Formula  Symmetry  Case  Functional  Remark  Result
rhombohedral Hf6C5  R-3m, No. 166  Ti-on-Hf substitution (site 2 of 3), sublattice concentration 1/18  HSE  -  density of states within about 0.4 eV of the Fermi energy 0.314 states/eV per atom
monoclinic InGaAlAs3  C2, No. 5  neutral Ga-on-As antisite (next to 2 Al, 1 Ga and 1 In), 36 atoms/cell  r²SCAN  doubtful: the moment doesn't fit the electron count, so bands are partly filled on this k-mesh  total spin moment m_s of the cell 0.667 Bohr magnetons; largest atomic spin magnetic moment 0.097 Bohr magnetons
rhombohedral InBiTe2(11-20)  R-3m, No. 166  4.5 Å thick  vdW-DF-cx  doubtful: it includes the strain energy of another functional's geometry  surface formation energy 0.40 J m⁻²
tetragonal ScZn2Ge  P4/mmm, No. 123  neutral vacancy on the Sc sublattice, 32 atoms/cell  GGA-PBEsol  -  density of states within about 0.4 eV of the Fermi energy 0.328 states/eV per atom
tetragonal RuNbO4(100)  P-421m, No. 113  9.6 Å thick  GGA-PBEsol  -  E_vac − E_F 6.16 eV
tetragonal Ru2CuAl3  P4/mmm, No. 123  -  r²SCAN  -  E_form -0.64 eV per atom
rhombohedral YCd2BiO6  R3, No. 146  -  HSE  doubtful  calculated width of the largest electronic gap close to E_F 2.592 eV
IrCu3  P63/mmc  (10-10) surface, 9.0 Å film  r²SCAN  -  density of states within about 0.2 eV of the Fermi energy 0.896 states/eV per atom
tetragonal Hf8Ti4Os3Ru  I4/mmm, No. 139  -  r²SCAN  -  E_form -0.36 eV per atom
cubic NbCoCuIn  F-43m, No. 216  -  HSE  -  calculated width of the largest electronic gap close to E_F 0.335 eV; calculated highest occupied to lowest unoccupied eigenvalue gap 0.335 eV
tetragonal ordered CdS0.2Se0.8(100)  I-4, No. 82  4.8 Å thick  vdW-DF2  -  VBM depth below vacuum 6.12 eV
trigonal Ca2Al2Se5  P-3m1, No. 164  Ge-on-Al substitution, sublattice concentration 1/8  LDA  doubtful: the moment doesn't fit the electron count, so bands are partly filled on this k-mesh  total spin moment m_s of the cell 0.556 Bohr magnetons; largest atomic spin magnetic moment 0.126 Bohr magnetons
orthorhombic dicobalt silicide (Co2Si)  Pnma, No. 62  Li-on-Si substitution, sublattice concentration 1/8  HSE  -  density of states within about 0.4 eV of the Fermi energy 0.156 states/eV per atom; spin polarization near the Fermi level 37.11 %; total spin moment m_s of the cell 23 Bohr magnetons; largest atomic spin magnetic moment 2.158 Bohr magnetons
Sc2Mn2CSi2  I4/mmm  neutral Sc interstitial, 35-atom cell, from the pure elements  GGA-PBEsol  -  defect formation energy 3.52 eV
tetragonal La2Os4Ga3CuC2  I4mm, No. 107  -  HSEsol+SOC  doubtful: it includes the strain energy of another functional's geometry  enthalpy of mixing ΔH_mix from the P4/mmm end members LaOs2Ga2C and LaOs2Cu2C -63.49 meV/atom
ZrIrAs  P31m  Si substituting for As (next to 3 Ir and 6 Zr), 1 in 9  LDA  doubtful: the average over energy may be far from the value at the Fermi level itself, and can even change the other way  density of states within about 0.4 eV of the Fermi energy 0.609 states/eV per atom